{"formula": "rhombohedral Bi₂Ni₂TiMg", "sg": "R3m", "case": "+2% biaxial strain parallel to (0001)", "xc": "GGA-PBEsol", "remark": "doubtful: the gap is so narrow that the bands may be crossed or inverted", "calculated band gap [eV]": 0.11}
{"formula": "monoclinic Sn₂NiCu₄Ag", "sg": "Pm", "xc": "r²SCAN", "formation energy [eV/atom]": 0.04}
{"formula": "rhombohedral LaBiO₃", "sg": "R3c", "case": "at 2.5 GPa", "xc": "GGA-PBE", "volume [Å³/atom]": 16.9}
{"formula": "YGdV2O6", "sg": "P4/mmm", "case": "on the lattice of LaGdV2O6", "xc": "vdW-DF-cx+U", "remark": "doubtful", "spin polarisation near the Fermi level [%]": 52.52}
{"formula": "Ruddlesden-Popper Sr3Mo2O7", "sg": "I4/mmm", "xc": "GGA-PBE", "formation energy [eV/atom]": -2.46}
{"formula": "orthorhombic Na₂KCl₃", "sg": "Immm", "xc": "GGA-PBEsol", "lattice constant a [Å]": 4.072, "lattice constant b [Å]": 5.898, "lattice constant c [Å]": 12.34, "density [g/cm³]": 2.145, "mean distance to the nearest neighbour [Å]": 2.814, "shortest distance from K to its first shell of neighbours [Å]": 2.949}
{"formula": "Na3LiS4", "sg": "P3m1", "case": "-2% biaxial strain in the (0001) plane", "xc": "PBEsol+D3(BJ)", "energy relative to the unstrained cell [meV/atom]": 4.374, "mean in-plane stress, positive in tension [GPa]": -1.891}
{"formula": "Ge2SSe", "case": "sheet", "xc": "HSE06@PBE", "ionization potential [eV]": 4.47}
{"formula": "CaF2", "sg": "Pnma", "xc": "GGA-PBE", "lowest optical phonon at the zone centre (negative if imaginary) [cm⁻¹]": 81.64, "mean electronic relative permittivity": 2.401, "long-wavelength refractive index (mean over directions)": 1.550, "measured": "CaF2 (Fm-3m): electronic permittivity 2.05; CaF2 (cubic, Fm-3m): refractive index 1.4338 (single crystal, at 589 nm, 298 K)"}
{"formula": "Zn2PI", "sg": "P-6m2", "case": "at 0.5 GPa", "xc": "GGA-PBEsol", "volume [Å³/atom]": 20.3}
{"formula": "trigonal TaSi₂C₂Sn", "sg": "P3m1", "xc": "PET-OMat-S (machine-learned potential)", "elastic constant C44 [GPa]": 3.14}
{"formula": "trigonal MgGeN₂", "sg": "P3m1", "xc": "DFT-LDA", "volume [Å³/atom]": 11.9}
{"formula": "W₂Te₃S", "case": "2D form, in-plane strain: +1.5%, biaxial", "xc": "DFT-LDA", "remark": "doubtful", "electron affinity [eV]": 4.18}
{"formula": "rhombohedral Bi₂Sr₃O₈", "sg": "R-3m", "xc": "GGA-PBE", "remark": "doubtful", "hole mass (harmonic mean over directions) [m_e]": 1.036}
{"formula": "trigonal AlPAs₂", "sg": "P-3m1", "case": "with the lattice vectors of AlBAs₂", "xc": "DFT-LDA", "density of states within about 0.2 eV of the Fermi level [states/eV per atom]": 0.417}
{"formula": "tetragonal HfSi₂N₄", "sg": "I-42d", "xc": "RPBE", "volume [Å³/atom]": 10.8}
{"formula": "paraguanajuatite (Bi₂Se₃)", "xc": "GW (G0W0 from PBE)", "calculated band gap [eV]": 0.41, "measured": "band gap 0.3 eV (rhombohedral, single crystal)"}
{"formula": "monoclinic Al₂In₄P₃Sb₃", "sg": "Cm", "xc": "PET-OMat-S (machine-learned potential)", "formation energy [eV/atom]": -0.18}
{"formula": "SrSnNb2O6", "sg": "P4/mmm", "xc": "LAK", "calculated band gap [eV]": 0.00}
{"formula": "tetragonal SnSi₄C₅", "sg": "I-4m2", "case": "+3% biaxial strain parallel to (100)", "xc": "GFN1-xTB (tight binding)", "calculated band gap [eV]": 1.67}
{"formula": "trigonal Al₂GaAs₃", "sg": "P3m1", "case": "-1% biaxial strain parallel to (11-20)", "xc": "GGA-PBE", "calculated smallest direct gap [eV]": 1.099}
{"formula": "tetragonal ZnAg₂GeS₄", "sg": "I-4", "xc": "HSE06@PBE", "calculated smallest direct gap [eV]": 2.077, "measured": "ZnAg2GeS4 (tetragonal, I-42m): band gap 2.5 eV"}
{"formula": "InGa5As6", "sg": "P31m", "xc": "HSE06@PBE", "calculated smallest direct gap [eV]": 0.946}
{"formula": "hexagonal MoWNbC₃", "sg": "P-6m2", "case": "P-6m2 site ordering, fraction of unlike pairs = 0%", "xc": "GGA-PBE", "remark": "doubtful", "energy relative to the P3m1 order [meV/atom]": 10.38}